Calculated properties

| compound | space group | system | functional | electron affinity [eV] |
|---|---|---|---|---|
| alpha-quartz germanium dioxide (0001) | - | 5.6 Å film | HSE06@PBE | 5.42 |
| rhombohedral ordered Mg0.5Zn0.5O (10-10) | R-3m | 5.3 Å film | HSE06@PBE | 3.59 |